formula; symmetry; system; method; remark; result
SrZrO3; Cmcm; -; revM11; -; theoretical direct band gap 10.85 eV
Al1 H6 Li1 Tl2; Fm-3m; -; PBEsol; -; electron band mass 0.25 m0
Bi1 Ga1 Ge1 Se1; P3m1; fixed GeGaSbSe cell; revPBE0; -; theoretical energy gap 0.94 eV
Si5Se6; C2/m; -; r²SCAN; -; heat of formation 0.01 eV atom⁻¹
Ge1 O4 Si1; Cmmm; -; GW (G0W0@r2SCAN); -; theoretical direct band gap 6.276 eV
Al1 Mg3 O6 Sc1; R3m; -; r²SCAN; -; theoretical energy gap 4.42 eV
Rh3 Ti5; Im-3m; -; WC; -; mean atomic volume 14.7 A^3/atom
AlB4P5; R3m; -; r²SCAN; -; mean atomic volume 13.2 A^3/atom
K1 La1 O6 Sn2; P4/mmm; -; PBEsol; -; electron band mass 0.21 m0
C3 Hf1 Ta2 V1; R3m; -; vdW-DF-C09; doubtful: it includes the strain energy of another functional's geometry; heat of formation -0.67 eV atom⁻¹
Au1 In2 Ni5; I4/mmm; -; AM05; -; heat of formation -0.08 eV atom⁻¹
Ge1 O8 Si2 Zr1; Pm; -; evGW0@PBEsol; -; theoretical energy gap 3.87 eV
Cl2 Pb1 S1 Sr1; P2/m; -; HSE06; doubtful: it includes the strain energy of another functional's geometry; heat of formation -1.70 eV atom⁻¹
Al4 C1 N2 O1; I-42m; -; PBEsol+D3(BJ); -; mean atomic volume 10.6 A^3/atom
Al2 Mg2 O5; P63/mmc; -; MACE-MPA-0 (machine-learned potential); -; "VRH shear modulus G 54.52 GPa; VRH Young's modulus 147.5 GPa; C11 240.3 GPa; C12 171.2 GPa; C13 98.77 GPa; C33 288.4 GPa"
Ga7P4Sb3; R3m; +1.5% biaxial strain in the (11-20) plane, other dimensions held; r²SCAN; -; "average nearest-neighbour interatomic distance 2.452 Å; smallest first-neighbour distance of antimony 2.577 Å; distance from antimony to the furthest atom in its first coordination sphere 2.697 Å"